Calculated properties

At the HSE06 level, O-vacancy defect near the interface of an amorphous HfO₂ film on amorphous Al₂O₃ (1.0 Å from interface 2 in a-Al₂O₃, coordinated by 2 Al and 1 Hf) (remark: one site in one model; a metastable level; not converged with the cell's size; a lower structure may be missing; this method missed its lab check; includes rebonding) shows a vertical level above valence band of amorphous HfO2 (charge +1 to +2) of 1.94 eV, a relaxation energy after the vertical transition (charge +1 to +2) of 2.24 eV and a mass-weighted displacement ΔQ between the charge states (+2/+1) of 22.0 amu^½ Å.
At the HSE06 level, interstitial H near the interface of amorphous HfO2 on amorphous SiO2 (0.5 Å into the amorphous SiO2 from interface 2, bonded to 1 O at charge +1, bonded to 1 Si at charge -1) (remark: one site in one model; one charge is only metastable; the H stays a proton, with its electrons on the stack's own atoms; this method missed its lab check; includes rebonding) shows a vertical level above valence band of amorphous HfO2 (charge 0 to +1) of 3.01 eV, a relaxation energy after the vertical transition (charge 0 to +1) of 2.58 eV and a mass-weighted displacement ΔQ between the charge states (+1/0) of 14.6 amu^½ Å.